At the PBE+D3(BJ) level, BiSbTe3 in R3m shows a lattice constant a of 4.322 Å, a lattice constant c of 29.97 Å, a density of 7.330 g/cm³, a mean distance to the nearest neighbour of 3.058 Å and a mean spacing of the layers of 9.990 Å.
At the SevenNet-l3i5 (machine-learned potential) level, PdNiGe2 in Pmn21 shows a shear modulus (Hill average) of 30.38 GPa and a Young's modulus (Hill average) of 84.63 GPa.
At the AM05 level, wurtzite BeO (10-10) (slab thickness = 7.0 Å) shows an ionization energy of 7.4 eV.
At the GGA-PBE level, orthorhombic OsB2 (100) (slab thickness = 5.7 Å) (remark: doubtful: it includes the strain energy of another functional's geometry) shows a surface energy of 2.5 J/m2.
At the GGA-PBE level, the (110) surface of galena (PbS) in Fm-3m (slab thickness = 10.4 Å) shows a work function of 4.2 eV. When PbS (Fm-3m) is measured, the work function is 4.8 eV.
At the revPBE level, 2H-GaP (10-10) (slab thickness = 10.1 Å) (remark: doubtful: it includes the strain energy of another functional's geometry) shows a surface energy of 0.6 J/m2. In experiments on GaP (F-43m), the surface energy is 2.6 J/m² (single crystal, (100) face, indentation bend fracture).
At the LAK level, monoclinic ordered BiSBr0.75Cl0.25 in Pm shows a hole mass (harmonic mean over directions) of 0.856 m_e.
According to PBE+D3(BJ), rhombohedral ordered AlP0.75As0.25 (11-20) in R3m (slab thickness = 7.9 Å) has an electron affinity of 4.3 eV.